First-principles data

compound & case & theory & remark & result \\
\hline
OH-terminated α-cristobalite SiO$_{2}$(101) (4.9 single silanols/nm²) & etch step (*O)2(*S)SiF + HF(g) + NH3(g) → (*O)(*S)SiF2 + *OH + NH3(g) (HF breaking the Si-O back bond, with NH3 as the proton's relay; S in place of one of the site's O neighbours), A = 1.63 nm² per surface cell & rev-vdW-DF2//r²SCAN+rVV10 & r2SCAN+rVV10 missed its lab check on barriers; a better way to the gas may need less; a higher saddle may lie on the way; the saddle covers only a later part of the step & overall energy barrier, desorption included (largest energy rise from any state to any later state) 1.77 eV \\
amorphous Ga2O3 & Ga atom (bonded to 5 O; 3.27 Å from the defect) at an O vacancy (charge +2; the missing O was bonded to 3 Ga; nearest metals Ga at 1.7 Å, Ga at 2.0 Å, Ga at 2.8 Å, Ga at 3.3 Å and Ga at 3.3 Å) & HSE06 on r²SCAN geometries & such values missed their lab check; a learned potential made the glass; includes a lasting rearrangement of the glass & C_Q(⁷¹Ga) 23.2 MHz \\
Ge(100)-(2×1):I with one I on each dimer atom & etch step (*Ge)2(*GeI)GeI + H2O(g) → (*Ge)2GeI(OH) + *GeHI (H2O breaking the Ge-Ge dimer bond), A = 1.28 nm² per surface cell & transition-state theory on HSE06-D3(BJ)//r²SCAN+rVV10 with a ωB97M-V cluster correction & r2SCAN+rVV10 missed its lab check on barriers & log10 r (r in s⁻¹ per free site) from the gas phase at 1 Torr, 25 °C -31.6; log10 r (r in s⁻¹ per free site) from the gas phase at 1 Torr, 250 °C -17.1; log10 r (r in s⁻¹ per free site) from the gas phase at 1 Torr, 600 °C -9.2; log10 of the rate constant (s⁻¹) from the adsorbed state at 25 °C -25.5; log10 of the rate constant (s⁻¹) from the adsorbed state at 250 °C -10.0 \\
monoclinic hafnium(IV) oxide & Al$_\text{Hf}$–V$_\text{O}$ center, on O bonded to 3 Hf at 2.08 Å on average, magnetization 0 μB per cell at charge +1 and 1 μB per cell at charge 0 & r²SCAN + one-dimensional multiphonon theory with HSE06 coupling & near or past the s-wave limit, so it only shows fast capture; such values missed their lab check badly, and real capture can be far faster & σ$_{n}$ (direct multiphonon, 300 K, q = +1) 6.6e-14 cm² \\